ErPd3S4 [Pm-3n, cubic] by r2SCAN (remark: metallic, and in good metals electrons carry most of the heat) => electronic contribution to the thermal conductivity at 300 K (Wiedemann–Franz law) 7.5 W m-1 K-1, Pugh ratio (K/G) 4.37, speed of sound (longitudinal) 4.72 km s⁻¹, transverse sound velocity 1.97 km s⁻¹, Debye-averaged speed of sound 2.23 km s⁻¹, ΘD 252 K, minimum phonon thermal conductivity 0.69 W m-1 K-1
Li2PtIn [F-43m, cubic] by r2SCAN (remark: metallic, and in good metals electrons carry most of the heat) => electronic contribution to the thermal conductivity at 300 K (Wiedemann–Franz law) 82 W m-1 K-1, Pugh ratio (K/G) 3.33, speed of sound (longitudinal) 3.65 km s⁻¹, transverse sound velocity 1.69 km s⁻¹, Debye-averaged speed of sound 1.90 km s⁻¹, ΘD 226 K, minimum phonon thermal conductivity 0.62 W m-1 K-1
Au7Zn [Fm-3m, cubic] by r2SCAN (remark: metallic, and in good metals electrons carry most of the heat) => electronic contribution to the thermal conductivity at 300 K (Wiedemann–Franz law) 56 W m-1 K-1, Pugh ratio (K/G) 9.58, speed of sound (longitudinal) 3.12 km s⁻¹, transverse sound velocity 0.94 km s⁻¹, Debye-averaged speed of sound 1.07 km s⁻¹, ΘD 124 K, minimum phonon thermal conductivity 0.42 W m-1 K-1
Pd3Se2 [R32, rhombohedral] by r2SCAN (remark: metallic, and in good metals electrons carry most of the heat) => electronic contribution to the thermal conductivity at 300 K (Wiedemann–Franz law) 28 W m-1 K-1, Pugh ratio (K/G) 2.96, speed of sound (longitudinal) 4.12 km s⁻¹, transverse sound velocity 1.99 km s⁻¹, Debye-averaged speed of sound 2.23 km s⁻¹, ΘD 249 K, minimum phonon thermal conductivity 0.63 W m-1 K-1
PdAu7 [Fm-3m, cubic] by r2SCAN (remark: metallic, and in good metals electrons carry most of the heat) => electronic contribution to the thermal conductivity at 300 K (Wiedemann–Franz law) 210 W m-1 K-1, Pugh ratio (K/G) 6.26, speed of sound (longitudinal) 3.27 km s⁻¹, transverse sound velocity 1.19 km s⁻¹, Debye-averaged speed of sound 1.35 km s⁻¹, ΘD 155 K, minimum phonon thermal conductivity 0.47 W m-1 K-1
Ag5Au [P-62m] by r2SCAN (remark: metallic, and in good metals electrons carry most of the heat) => electronic contribution to the thermal conductivity at 300 K (Wiedemann–Franz law) 270 W m-1 K-1, Pugh ratio (K/G) 3.71, speed of sound (longitudinal) 3.57 km s⁻¹, transverse sound velocity 1.59 km s⁻¹, Debye-averaged speed of sound 1.80 km s⁻¹, ΘD 207 K, minimum phonon thermal conductivity 0.56 W m-1 K-1
Ti3NbAl2N2 [P3m1, trigonal] by r2SCAN (remark: metallic, and in good metals electrons carry most of the heat) => electronic contribution to the thermal conductivity at 300 K (Wiedemann–Franz law) 27 W m-1 K-1, Pugh ratio (K/G) 1.44, speed of sound (longitudinal) 8.25 km s⁻¹, transverse sound velocity 4.96 km s⁻¹, Debye-averaged speed of sound 5.48 km s⁻¹, ΘD 688 K, minimum phonon thermal conductivity 1.8 W m-1 K-1
PrSn2 [Cmmm, orthorhombic] by r2SCAN (remark: metallic, and in good metals electrons carry most of the heat) => electronic contribution to the thermal conductivity at 300 K (Wiedemann–Franz law) 24 W m-1 K-1, Pugh ratio (K/G) 1.81, speed of sound (longitudinal) 3.62 km s⁻¹, transverse sound velocity 2.04 km s⁻¹, Debye-averaged speed of sound 2.27 km s⁻¹, ΘD 221 K, minimum phonon thermal conductivity 0.46 W m-1 K-1
Pd2B [Pnnm, orthorhombic] by r2SCAN (remark: metallic, and in good metals electrons carry most of the heat) => electronic contribution to the thermal conductivity at 300 K (Wiedemann–Franz law) 65 W m-1 K-1, Pugh ratio (K/G) 3.76, speed of sound (longitudinal) 5.09 km s⁻¹, transverse sound velocity 2.25 km s⁻¹, Debye-averaged speed of sound 2.54 km s⁻¹, ΘD 325 K, minimum phonon thermal conductivity 0.98 W m-1 K-1
Y2PtSi [Amm2, orthorhombic] by r2SCAN (remark: metallic, and in good metals electrons carry most of the heat) => electronic contribution to the thermal conductivity at 300 K (Wiedemann–Franz law) 14 W m-1 K-1, Pugh ratio (K/G) 2.28, speed of sound (longitudinal) 4.56 km s⁻¹, transverse sound velocity 2.40 km s⁻¹, Debye-averaged speed of sound 2.68 km s⁻¹, ΘD 284 K, minimum phonon thermal conductivity 0.66 W m-1 K-1
Mg4AuIn2 [I4/mmm, tetragonal] by r2SCAN (remark: metallic, and in good metals electrons carry most of the heat) => electronic contribution to the thermal conductivity at 300 K (Wiedemann–Franz law) 94 W m-1 K-1, Pugh ratio (K/G) 2.24, speed of sound (longitudinal) 3.90 km s⁻¹, transverse sound velocity 2.06 km s⁻¹, Debye-averaged speed of sound 2.31 km s⁻¹, ΘD 244 K, minimum phonon thermal conductivity 0.57 W m-1 K-1
NiPt [R-3m, rhombohedral] by r2SCAN (remark: metallic, and in good metals electrons carry most of the heat) => carrier thermal conductivity LσT at 300 K calculated with PBEsol 170 W m-1 K-1, Pugh ratio (K/G) 2.14, speed of sound (longitudinal) 4.78 km s⁻¹, transverse sound velocity 2.56 km s⁻¹, Debye-averaged speed of sound 2.86 km s⁻¹, ΘD 359 K, minimum phonon thermal conductivity 0.98 W m-1 K-1